According to ωB97M-V//ωB97X-D3(BJ), the gas-phase protolysis Pt(MeCp)(CH3)3 + CH3OH → Pt(CH3O)(CH3)3 + MeCpH (MeCpH: 1-methylcyclopentadiene) (remark: this method missed its lab check on transition metals' reaction enthalpies) has a heat of reaction ΔH at 298 K of 152.0 kJ mol⁻¹, a ΔG_rxn (100 °C, 1 bar) of 141.7 kJ mol⁻¹, a ΔG_rxn (200 °C, 1 bar) of 138.8 kJ mol⁻¹, a ΔG_rxn (300 °C, 1 bar) of 136.0 kJ mol⁻¹ and a ΔG_rxn (400 °C, 1 bar) of 133.3 kJ mol⁻¹.
According to r2SCAN-D4//PBE0-D3(BJ), the gas-phase reaction LaMe3 + NH3 → LaMe2(NH2) + CH4 (remark: not checked against measurements) has a heat of reaction at 298 K (ΔH, negative if exothermic) of -119.2 kJ mol⁻¹.
At the optB88-vdW//PBE0-D3(BJ) level, the gas-phase reaction SiH2I2 → SiI2 + H2 (remark: not checked against measurements) shows a ΔH_rxn at 298 K of 108.2 kJ mol⁻¹.
According to ωB97M(2)//PBE0-D3(BJ), the gas-phase reaction Ta(NMe2)5 + H2 → TaH(NMe2)4 + HNMe2 (remark: not checked against measurements) has a heat of reaction at 298 K (ΔH, negative if exothermic) of 59.3 kJ mol⁻¹.
According to PBE0-D3(BJ), the gas-phase reaction YI3 + NH3 → YI2(NH2) + HI (remark: not checked against measurements) has a heat of reaction at 298 K (ΔH, negative if exothermic) of 100.4 kJ mol⁻¹ and a reaction entropy ΔSr (298 K, 1 bar) of 12 J/(mol K).
According to CCSD(T)//PBE0-D3(BJ), the gas-phase reaction GeH3(NiPr2) → GeH3(NHiPr) + propene (remark: not checked against measurements) has a heat of reaction at 298 K (ΔH, negative if exothermic) of 60.4 kJ mol⁻¹.
At the PBE0-D3(BJ)//ωB97X-D3(BJ) level, the gas-phase reaction NH3 + Si(OH)3(Si(OH)3) → SiH(OH)3 + Si(OH)3(NH2) (second reactant: a molecular model of an oxygen vacancy, which is an Si-Si bond; surface modeled: silica) (remark: not checked against measurements) shows a heat of reaction ΔH at 298 K of -79.8 kJ mol⁻¹.
At the ωB97M-V//ωB97X-D3(BJ) level, the bimolecular oxidative-addition reaction between CuCl(g) and SiH2Cl2(g) producing Cu(SiH2Cl)Cl2(g) (remark: this method missed its lab check on transition metals' reaction enthalpies; a species has a lower, rearranged form; a species is a high-lying triplet, not what would really form) shows a heat of reaction ΔH at 298 K of 217.0 kJ mol⁻¹, a ΔG_rxn (100 °C, 1 bar) of 257.0 kJ mol⁻¹, a ΔG_rxn (200 °C, 1 bar) of 269.3 kJ mol⁻¹, a ΔG_rxn (300 °C, 1 bar) of 281.6 kJ mol⁻¹ and a ΔG_rxn (400 °C, 1 bar) of 294.0 kJ mol⁻¹.